RPBE//r2SCAN+rVV10 run on Br-covered Ti(0001) (3.4 Br atoms per nm² on the terrace), etch step *TiBr3 + *Br → TiBr4(g) (the Ti is an adatom, and takes Br from the terrace), 1.19 nm² cell (remark: not checked against measurements; its electronic state is in doubt; r2SCAN+rVV10's magnetism here may be an artefact) finished: desorption energy of the gaseous product = 3.48 eV
r2SCAN+rVV10 run on hydroxylated bixbyite In2O3(111) with 3.4 bridging OH/nm², reaction O-H* + Ga(NMe2)3 → O-Ga(NMe2)2* + HNMe2 (first ligand exchange), 1.78 nm² cell (remark: not checked against measurements; includes a rearrangement after desorption; the path is probably at a poor site) finished: desorption energy of the gaseous product = -0.17 eV